{"formula": "In4NP3", "sg": "#38", "case": "germanium-for-indium substitution (next to 4 P), 1 in 16", "xc": "r²SCAN", "unit cell dimension a [Å]": 3.996, "unit-cell parameter b [Å]": 8.027, "c-axis lattice parameter [Å]": 11.31, "avg. dopant–NN distance (4 neighbors) [Å]": 2.316, "change in average atomic volume [%]": -1.263}